[PBEsol] Sn2SiGe3 in Pmm2, Bi_Ge center (next to 2 Ge and 2 Si), substituted fraction x = 1/12: electronic DOS in a window of about ±0.4 eV centered on the Fermi energy = 0.212 states/eV per atom
[r²SCAN] Al2PAs in I-42d, (110) surface, 5.9 Å film: valence band maximum below the vacuum level = 5.7 eV
[HSE06] NbYO4 (010) surface in P2/c, slab thickness = 5.4 Å: valence band maximum below the vacuum level = 8.1 eV
[PBEsol] Ga3Zn4CuLa2 in P-4m2: electronic DOS in a window of about ±0.4 eV centered on the Fermi energy = 0.467 states/eV per atom
[r2SCAN+D3(BJ)-ATM] Ta4LaO12 in Im-3m, H_i^{0} center, 34-atom host supercell, chemical potentials taken from the elemental phases: ΔE_f = 2.5 eV
[PBEsol] Co2Fe3Mn (010) surface in Cmmm, slab thickness = 11.9 Å: work function = 4.9 eV
[LDA] ZrNbO4F in P2221, La substituting for Zr, 1 in 4 (remark: doubtful: it includes the strain energy of another functional's geometry): substitution energy E_sub = 2.4 eV
[PBEsol] ScBr3, O_Br center in a sheet, substituted fraction x = 1/24: work function = 7.2 eV
[HSE06] Ti3In2, (10-11) film, about 8 Å thick ({411} on the underlying cubic axes), with Tl for the outermost In: calculated bandgap = 0.0 eV
[PBEsol] CuAgF6 in R-3: V/N = 13 Å^3/atom
[OFR2] BeTe in P42/mnm, S_Te center, substituted fraction x = 1/16: calculated largest energy gap near the Fermi level = 2.070 eV, calculated electronic gap between occupied and empty levels = 2.070 eV; vs experimental value: undoped BeTe (zinc blende, F-43m): band gap 2.8 eV (300 K, indirect, optical reflection)
[r2SCAN+SOC] Al4GaAs2Sb3 in I-4m2, Cd_Ga center, substituted fraction x = 1/5 (remark: doubtful: it includes the strain energy of another functional's geometry): substitution energy E_sub = 0.7 eV
[PBEsol] Sn2Ta (101) surface in I4/mcm, slab thickness = 6.5 Å (remark: doubtful: the cells may differ in a second way, such as a distortion that only some of them made, so their differences needn't come from the stated change): surface formation energy = 1.3 J m-2
[r²SCAN] CrVB2 in Amm2: electronic DOS in a window of about ±0.4 eV centered on the Fermi energy = 0.498 states/eV per atom
[HSEsol] Au5Cu in P-62m, (10-10) surface, 17.0 Å film: electronic DOS in a window of about ±0.2 eV centered on the Fermi energy = 0.239 states/eV per atom
[PBEsol] AgPt2Ge in C2/m: electronic DOS in a window of about ±0.4 eV centered on the Fermi energy = 0.347 states/eV per atom
[HSE06] FeSb4 in C2, Pt_Fe center, substituted fraction x = 1/6: calculated largest energy gap near the Fermi level = 0.701 eV, calculated electronic gap between occupied and empty levels = 0.000 eV
[HISS] InPd3 (311) surface in Pm-3m, slab thickness = 4.8 Å (remark: doubtful: it includes the strain energy of another functional's geometry): surface formation energy = 1.4 J m-2
[PBEsol] SrMg3La2 in P4/mmm, (110) surface, 11.3 Å film (remark: doubtful): electronic DOS in a window of about ±0.2 eV centered on the Fermi energy = 1.115 states/eV per atom
[r²SCAN] Mo2W3Nb2 in R-3m, W_Mo^{0} center, 28-atom host supercell, chemical potentials taken from the elemental phases: ΔE_f = 0.1 eV
[WC] GaIn6P6Sb in Cm, Sb_In^{0} center (site 6 of 6), 42-atom host supercell, chemical potentials taken from the elemental phases (remark: doubtful: it includes the strain energy of another functional's geometry): ΔE_f = 2.1 eV
[PBEsol] Fe3Mn (0001) surface in P63/mmc, slab thickness = 3.9 Å (remark: doubtful): work function = 5.1 eV
[PBEsol] Co8Mn (001) surface in I4/mmm, slab thickness = 3.5 Å: spin polarization around the Fermi energy = -63.19 %, maximum site-projected spin moment = 3.663 Bohr magnetons
[vdW-DF-C09] Tl2AgPdCl6 in I4/m, In_Tl center, substituted fraction x = 1/6: electronic DOS in a window of about ±0.4 eV centered on the Fermi energy = 0.224 states/eV per atom